Computed values

monoclinic hafnia, osmium-for-hafnium substitution (OsHf), charge +2, spin 1, about C1 symmetry, nucleus: Os with 7 O at 1.88 to 2.09 Å, part of the defect and with the most spin
functional: HSE06
remark: transition-metal guests' couplings missed their lab check; much of the isotropic part may be the PAW potential's error; the PAW potential made test molecules' isotropic parts too large; the orbital term is left out, and may be large; the isotropic part lacks core polarization; in a test radical the isotropic part was over 25% off the all-electron value
principal ¹⁸⁹Os hyperfine value (smallest in size): -262 MHz
principal ¹⁸⁹Os hyperfine value (middle in size): -309 MHz
principal ¹⁸⁹Os hyperfine value (largest in size): -356 MHz

alpha-quartz silicon dioxide, phosphorus-for-silicon substitution paired with interstitial hydrogen (P_Si–Hᵢ), total spin moment of 1 μB in the -1 charge state and 0 μB in the -2 charge state, with a metastable structure in the -1 charge state
functional: r²SCAN
remark: one charge is never the lowest (negative U); the pair isn't bound at some charges; such energies were too low in their lab check
vertical emission energy if radiative (electron capture at charge -1): 0.79 eV
vertical photoionization energy (electron release from charge -2): 3.94 eV
vertical emission energy if radiative (hole capture at charge -2): 2.66 eV
vertical photoionization energy (hole release from charge -1): 5.82 eV

the gas-phase protolysis NbF5 + CH3C(O)OH → Nb(CH3C(O)O)F4 + HF
functional: transition-state theory with Eckart tunneling on ωB97M-V//ωB97X-D3(BJ)
remark: this method missed its lab check on rates; overstated, as the saddle lies below the reactants
log10 of the rate constant in cm³ molecule⁻¹ s⁻¹ (100 °C, high-pressure limit): -13.9
log10 of the rate constant in cm³ molecule⁻¹ s⁻¹ (200 °C, high-pressure limit): -14.1
log10 of the rate constant in cm³ molecule⁻¹ s⁻¹ (300 °C, high-pressure limit): -14.2
log10 of the rate constant in cm³ molecule⁻¹ s⁻¹ (400 °C, high-pressure limit): -14.3

amorphous InGaZnO4, O atom (bonded to 3 In and 1 Zn; 3.49 Å from the defect) at an O vacancy holding one H (charge -1; as H on metal; the missing O was bonded to 1 In and 2 Ga; nearest metals Ga at 1.7 Å, Ga at 1.8 Å, In at 2.4 Å, Zn at 2.8 Å and Zn at 3.2 Å)
functional: LAK on r2SCAN geometries
remark: such values missed their lab check; a learned potential made the glass; metals trap two of the electrons, and in HSE06 such forms are almost never as stable as charge +1
quadrupole coupling C_Q of ¹⁷O: -2.08 MHz

alpha-Al2O3 in R-3c, Mg on Al's site next to Zn on Al's site, charge +1, spin 3/2, about C1 symmetry, nucleus: O with 3 Al at 1.87 to 2.06 Å and 1 Mg at 2.33 Å, with the most spin
functional: HSE06
isotropic ¹⁷O hyperfine coupling a: -16.6 MHz
axial ¹⁷O hyperfine coupling b (A∥ = a + 2b): -37.3 MHz
quadrupole coupling eQVzz/h of ¹⁷O: -12.3 MHz
field-gradient asymmetry η: 0.21
net spin on the atom (in its Voronoi cell): 0.719 electrons
net s spin on the atom (in its PAW sphere): 0.011 electrons

β-Si3N4(0001) with 6.0 NH2 and 6.0 NH per nm², band of the rock of NH2 bonded to Si (5 modes per cell) at the reacting site before the step Mo(CO)6 → Mo(CO)5* + CO, 1.5 nm² cell
functional: PBEsol
remark: not checked against measurements; rough, from few k-points
infrared intensity (per cell, summed over both in-plane directions): 800 km/mol

an extra C atom in amorphous W64B20N16, in one cell, at the highest saddle of the easiest endless path, with nearby atoms B 1.68, W 2.02, W 2.08, W 2.22, W 2.35 Å away, without zero-point energy
functional: RPBE on rescaled r2SCAN geometries
remark: not checked against measurements; a site's energy may be too low, if the glass itself settled; a most stable site has a host atom moved to another place, and a lower one may have been missed; for H in metallic glasses such barriers are mostly above the measured ones; a learned potential made the glass
activation energy of diffusion: 2.67 eV

a single Sn adatom on Si(111), with one H on each top Si atom
functional: HSE06+D3(BJ)//r2SCAN+rVV10
remark: the same calculation in r2SCAN+rVV10 missed its lab check on metal adatoms; it has partly or wholly broken a bond of the surface
adsorption energy from the free atom (negative if bound): -1.740 eV